crystal & space group & method & net magnetic moment μ [μ_B/atom] \\
\hline
silver aluminum sulfide (Ag₆Al₈S₁₅) & #196 & r2SCAN+rVV10 & 0.00 \\
sodium silver fluoride (NaAgF₄) & #36 & r2SCAN+rVV10 & 0.00 \\
nickel bismuth telluride (Ni₂BiTe) & #99 & r2SCAN & 0.00 \\
strontium hafnium oxide (Sr₃Hf₂O₇) & #68 & r2SCAN+rVV10 & 0.00 \\
molybdenum nitride (Mo₄N₅) & #12 & r2SCAN & 0.00 \\
ceria (CeO2) & Fm-3m & r2SCAN & 0.00 \\
barium lead bismuth oxide (Ba₉PbBi₁₆O₃₄) & #1 & r2SCAN & 0.00 \\
HfMo intermetallic & #221 & r2SCAN & 0.00 \\
Y2MgSiO6 & P21/c & r2SCAN0 & 0.00 \\
Sn2TeI2 & R-3m & r2SCAN+rVV10 & 0.00 \\
indium gallium telluride (InGaTe₂) & #187 & optB86b-vdW & 0.00 \\
AuIn₂AlAs₂Te₂ & #115 & r2SCAN+rVV10 & 0.00 \\
Ni₅Zn₆Ga₂ intermetallic & #217 & r2SCAN & 0.00 \\
Cd2PI & I-42d & r2SCAN & 0.00 \\
Pt₂OS & #115 & HSE06 & 0.00 \\
KAg2SbS4 & I222 & r2SCAN+rVV10 & 0.00 \\